DFT results

rutile tin(IV) oxide, +1% (001) biaxial strain by GW (G0W0 from PBE) → theoretical band gap 1.6 eV [experiment: SnO2 (P42/mnm): band gap = 3.6 eV (n-type)]